Simulation summary

Q: What does RPBE//rev-vdW-DF2 give for the reaction Ru(Me-amd)2(CO)2* → Ru(CH3NC(CH3)NCH2)(Me-amd)(CO)2* + H* on Ru(0001) precovered with 10.1 H per nm² (1.59 nm² cell, Me-amd: N,N'-dimethylacetamidinate) (remark: a stray imaginary mode, so a lower structure may lie near; the search may have missed a lower arrangement of the layer)?
A: The TS energy vs. gas-phase reactant is 1.15 eV.

Task: estimate the RPBE//rev-vdW-DF2 result for the dissociation of adsorbed MoO<sub>2</sub>Cl<sub>2</sub> into adsorbed MoO<sub>2</sub>Cl and Cl on B-precovered Mo(321) (16.2 B atoms per nm²) (cell cross-section 1.11 nm^2) (remark: the barrier may be far too high, as the path may not begin at the reactant's lowest pose; the search may have missed a lower arrangement of the layer).
Answer: TS energy vs. gas-phase reactant -1.17 eV

Task: estimate the RPBE//rev-vdW-DF2 result for the decomposition of surface-bound CF<sub>2</sub>O to surface-bound CFO and fluorine adatom on Ir(100).
Answer: TS energy vs. gas-phase reactant 0.23 eV